{"formula": "bare W(110)", "case": "reaction BuPO3H2 → O2P(OH)Bu* + H* (by O-H scission; BuPO3H2 = butylphosphonic acid), 1.13 nm² cell, gas at 10 Pa", "xc": "transition-state theory on r2SCAN+rVV10", "remark": "this method missed its lab check on sticking probabilities", "log10 of the reverse rate constant in s⁻¹ (250 °C)": -5.0, "log10 of the reaction probability per collision (250 °C)": 0.0}
{"formula": "AlN(0001), with NH2 on three in four of the top Al atoms and NH3 on the rest", "case": "reaction N-H* + MoF6 → N-MoF5* + HF, 1.00 nm² cell, gas at 10 Pa", "xc": "transition-state theory on optB88-vdW//r2SCAN+rVV10", "remark": "r2SCAN+rVV10 missed its lab check on sticking probabilities; a lower path may exist; a proton moves first, over the path's highest saddle; other bonds change too; the polar slab has an unscreened field", "log10 of the reverse rate constant in s⁻¹ (250 °C)": 4.5, "log10 of the reaction probability per collision (250 °C)": -5.9}
{"formula": "amorphous Si3N4, surface groups: 4.3 NH2/nm² + 4.3 NH/nm²", "case": "reaction N-H* + SiH2I2 → N-SiH2I* + HI, 1.16 nm² cell, gas at 10 Pa", "xc": "transition-state theory on ωB97M-V//r2SCAN+rVV10", "remark": "r2SCAN+rVV10 missed its lab check on sticking probabilities; its edge-sharing tetrahedra may be unusually reactive; one patch of a glass that a learned potential made; the adsorbed by-product has given its proton to another atom; the slab has a lower form", "log10 of the reverse rate constant in s⁻¹ (250 °C)": 3.2}
{"formula": "methylated a-SiO2 (SiOCH model) with 2.8 Si-CH3 and 1.4 OH per nm²", "case": "reaction [C5H9N2]* + RuO4 → [C5H9N2]O2RuO2* at a full inhibitor layer of 1,3-dimethylimidazol-2-ylidene (bound by IMe + H* → C5H9N2*; 0.7 per nm²), 1.45 nm² cell, gas at 10 Pa", "xc": "transition-state theory on optB88-vdW//r2SCAN+rVV10", "remark": "not checked against measurements; a product has no bond to the surface, and might desorb; an unconfirmed saddle; one patch of a glass that a learned potential made; the slab may have a lower form; with estimated vibrations", "log10 of the reverse rate constant in s⁻¹ (250 °C)": 4.5}
{"formula": "amorphous HfO2 with 6.7 OH per nm²", "case": "reaction [C4H10O3P]H* + Hf(MeCp)2Me(OMe) → [C4H10O3P]Hf(MeCp)2(OMe)* + CH4 (Hf(MeCp)2Me(OMe) = methoxo(methyl)bis(methylcyclopentadienyl)hafnium) at a full inhibitor layer of butylphosphonic acid (bound by BuPO3H2 + OH* → PC4H10O3* + H2O; 3.3 per nm²), 1.19 nm² cell, gas at 10 Pa", "xc": "transition-state theory on rev-vdW-DF2//r2SCAN+rVV10", "remark": "not checked against measurements; one patch of a glass that a learned potential made; other bonds change too; with estimated vibrations", "log10 of the reverse rate constant in s⁻¹ (250 °C)": 3.5}
{"formula": "non-crystalline Al2O3 with 7.2 surface OH groups per square nanometer", "case": "reaction O-H* + Ru(C6H6)(chd) → O-Ru(C6H6)(chd·H)* (Ru(C6H6)(chd) = (benzene)(1,3-cyclohexadiene)ruthenium), 1.11 nm² cell, gas at 10 Pa", "xc": "transition-state theory on optB88-vdW//r2SCAN+rVV10", "remark": "r2SCAN+rVV10 missed its lab check on sticking probabilities; a lower path may exist; one patch of a glass that a learned potential made; other bonds change too; the slab has a lower form", "log10 of the reverse rate constant in s⁻¹ (250 °C)": 5.7}
{"formula": "wurtzite CoO(0001) with 5.7 bridging OH per nm² (a model of cobalt's native oxide)", "case": "reaction Ru(EtCp)2 → C14H17Ru* + H* (by C-H scission; Ru(EtCp)2 = bis(ethylcyclopentadienyl)ruthenium) at a full inhibitor layer of aniline (bound by aniline + OH* → C6H6N* + H2O; 3.6 per nm²), 1.40 nm² cell, gas at 10 Pa", "xc": "transition-state theory on HSE06-D3(BJ)//r2SCAN+rVV10", "remark": "not checked against measurements; an unconfirmed saddle; other bonds change too; with estimated vibrations", "log10 of the reverse rate constant in s⁻¹ (250 °C)": 8.8}
{"formula": "bare TiN(100)", "case": "reaction benzaldehyde → C7H5O* + H* (by C-H scission, on the surface's metal atoms), 1.16 nm² cell, gas at 10 Pa", "xc": "transition-state theory on optB88-vdW//r2SCAN+rVV10", "remark": "r2SCAN+rVV10 missed its lab check on sticking probabilities; the product is barely a minimum", "log10 of the reverse rate constant in s⁻¹ (250 °C)": 12.7}
{"formula": "clean (110) surface of molybdenum", "case": "reaction C4H10N* → C4H9* + HN* at a full inhibitor layer of butylamine (bound by BuNH2 → C4H10N* + ½ H2; 5.9 per nm²), 1.54 nm² cell", "xc": "transition-state theory on rev-vdW-DF2//r2SCAN+rVV10", "remark": "r2SCAN+rVV10 missed its lab check on layers' densities and losses; the products may lie far above their lowest places; with estimated vibrations", "log10 of the reverse rate constant in s⁻¹ (250 °C)": -0.9}
{"formula": "non-crystalline Ta2O5 with 4.7 surface OH groups per square nanometer", "case": "reaction O-H* + MoOCl4 → O-MoOCl3* + HCl, 1.27 nm² cell, gas at 10 Pa", "xc": "transition-state theory on r2SCAN+rVV10", "remark": "this method missed its lab check on sticking probabilities; a lower path may exist; a proton moves first, over the path's highest saddle; one patch of a glass that a learned potential made; other bonds change too; the slab has a lower form", "log10 of the reverse rate constant in s⁻¹ (250 °C)": 7.3, "log10 of the reaction probability per collision (250 °C)": 0.0}
{"formula": "clean (111) surface of copper", "case": "reaction Ta(NMe2)5 → C10H29N5Ta* + H* (by C-H scission; Ta(NMe2)5 = pentakis(dimethylamido)tantalum) at a full inhibitor layer of acetylacetone (enol) (bound by Hacac → C5H7O2* + ½ H2; 2.7 per nm²), 1.48 nm² cell, gas at 10 Pa", "xc": "transition-state theory on optB88-vdW//r2SCAN+rVV10", "remark": "not checked against measurements; a product has no bond to the surface, and might desorb; an unconfirmed saddle; the inhibitors move aside, over an unknown barrier; with estimated vibrations", "log10 of the reverse rate constant in s⁻¹ (250 °C)": 6.3}
{"formula": "clean (0001) surface of ruthenium", "case": "reaction Hf(NMe2)4 → C8H23HfN4* + H* (by C-H scission; Hf(NMe2)4 = tetrakis(dimethylamido)hafnium) at a full inhibitor layer of 1,3-dimethylimidazol-2-ylidene (bound by IMe → C5H7N2* + ½ H2; 3.8 per nm²), 1.57 nm² cell, gas at 10 Pa", "xc": "transition-state theory on r2SCAN+rVV10", "remark": "not checked against measurements; a higher saddle may lie on the way; a product has no bond to the surface, and might desorb; with estimated vibrations", "log10 of the reverse rate constant in s⁻¹ (250 °C)": -3.9}